DFT results

Formula	Functional	Cl–Si bond length in the adsorbate [Å]	Maximum Si-Br bond length within the adsorbate [Å]
SiBr₂Cl₂ adsorbed on Si-terminated ZrSi₂(021) (axes c < a < b)	rev-vdW-DF2	2.04	2.22